Crystal & Symmetry & Functional & Result \\
\hline
FeCoPt$_3$ & P2$_1$/m, #11 & r2SCAN meta-GGA & N(E$_F$) including spin-orbit coupling 0.41 per eV per atom; spin-orbit-corrected cohesive energy E$_{coh}$ 5.14 eV atom⁻¹ \\
CoPt4Cu2 & Cmmm & r2SCAN meta-GGA & N(E$_F$) including spin-orbit coupling 0.72 per eV per atom; spin-orbit-corrected cohesive energy E$_{coh}$ 4.78 eV atom⁻¹ \\
CuHf4N3 & R-3m & r2SCAN meta-GGA & N(E$_F$) including spin-orbit coupling 0.25 per eV per atom; spin-orbit-corrected cohesive energy E$_{coh}$ 6.71 eV atom⁻¹ \\
WMoRh$_2$ & Pmm2, #25 & r2SCAN meta-GGA & N(E$_F$) including spin-orbit coupling 0.71 per eV per atom \\
Sc$_3$NiAu$_2$ & P4/mmm, #123 & r2SCAN meta-GGA & N(E$_F$) including spin-orbit coupling 0.66 per eV per atom \\
TlTi$_2$Te$_4$ & C2/m, #12 & r2SCAN+rVV10 & N(E$_F$) including spin-orbit coupling 0.53 per eV per atom \\
TaNbPd$_2$ & P4/mmm, #123 & r2SCAN meta-GGA & N(E$_F$) including spin-orbit coupling 0.75 per eV per atom \\
shandite-type Co$_3$InSnS$_2$ & - & r2SCAN meta-GGA & N(E$_F$) including spin-orbit coupling 0.13 per eV per atom \\
Ba$_3$Pt$_2$As$_4$ & C2/m, #12 & r2SCAN+rVV10 & N(E$_F$) including spin-orbit coupling 0.38 per eV per atom \\
Nb$_4$AuSnC$_2$ & P-6m2, #187 & r2SCAN meta-GGA & N(E$_F$) including spin-orbit coupling 0.46 per eV per atom \\
FeIrP & F-43m, #216 & r2SCAN meta-GGA & N(E$_F$) including spin-orbit coupling 0.59 per eV per atom; spin-orbit-corrected cohesive energy E$_{coh}$ 5.08 eV atom⁻¹ \\
PuMg2Bi2 & P-3m1 & r2SCAN+rVV10 & N(E$_F$) including spin-orbit coupling 0.49 per eV per atom \\
Sr6Pt2Au & P-31m & r2SCAN meta-GGA & N(E$_F$) including spin-orbit coupling 0.48 per eV per atom \\
TaBe & Cmcm, #63 & r2SCAN meta-GGA & N(E$_F$) including spin-orbit coupling 0.61 per eV per atom; spin-orbit-corrected cohesive energy E$_{coh}$ 5.87 eV atom⁻¹ \\
SrAlI & R3m, #160 & r2SCAN+rVV10 & N(E$_F$) including spin-orbit coupling 0.15 per eV per atom \\
GdOs2Al2B & P4/mmm & r2SCAN meta-GGA & N(E$_F$) including spin-orbit coupling 0.37 per eV per atom \\
BaPt2Al & R-3m & r2SCAN meta-GGA & N(E$_F$) including spin-orbit coupling 0.41 per eV per atom \\
CaPdBi$_2$ & P4/nmm, #129 & r2SCAN+rVV10 & N(E$_F$) including spin-orbit coupling 0.45 per eV per atom \\
Sc3PtAl3Ge2 & P-62m & r2SCAN meta-GGA & N(E$_F$) including spin-orbit coupling 0.44 per eV per atom \\
La$_3$PdPt$_2$Pb$_3$ & P-62m, #189 & r2SCAN meta-GGA & N(E$_F$) including spin-orbit coupling 0.41 per eV per atom \\
ScTa$_2$Al$_4$ & I4/mmm, #139 & r2SCAN meta-GGA & N(E$_F$) including spin-orbit coupling 0.36 per eV per atom; spin-orbit-corrected cohesive energy E$_{coh}$ 5.16 eV atom⁻¹ \\
ZrAu$_5$ & P-62m, #189 & r2SCAN meta-GGA & N(E$_F$) including spin-orbit coupling 0.61 per eV per atom \\
Ta4CoAs & P4/mcc & r2SCAN meta-GGA & N(E$_F$) including spin-orbit coupling 0.39 per eV per atom \\
Ca2Lu2CSb2 & I4/mmm & r2SCAN+rVV10 & N(E$_F$) including spin-orbit coupling 0.03 per eV per atom \\
ZrTa$_5$C$_6$ & C2/m, #12 & r2SCAN meta-GGA & N(E$_F$) including spin-orbit coupling 0.30 per eV per atom; spin-orbit-corrected cohesive energy E$_{coh}$ 8.15 eV atom⁻¹ \\
Sr2AuGa3 & P-6m2 & r2SCAN meta-GGA & N(E$_F$) including spin-orbit coupling 0.66 per eV per atom \\
ScZrPt$_2$ & Amm2, #38 & r2SCAN meta-GGA & N(E$_F$) including spin-orbit coupling 0.54 per eV per atom; spin-orbit-corrected cohesive energy E$_{coh}$ 6.20 eV atom⁻¹ \\
BaPdSb$_2$ & Cmcm, #63 & r2SCAN+rVV10 & N(E$_F$) including spin-orbit coupling 0.30 per eV per atom \\
W2Mo5 & C2/m & r2SCAN meta-GGA & N(E$_F$) including spin-orbit coupling 0.51 per eV per atom \\
YbGa$_4$ & C2/m, #12 & r2SCAN meta-GGA & N(E$_F$) including spin-orbit coupling 0.37 per eV per atom \\
PdPt2B & Imma & r2SCAN meta-GGA & N(E$_F$) including spin-orbit coupling 0.55 per eV per atom \\
Ca$_4$IrGe & C2/c, #15 & r2SCAN meta-GGA & N(E$_F$) including spin-orbit coupling 0.48 per eV per atom \\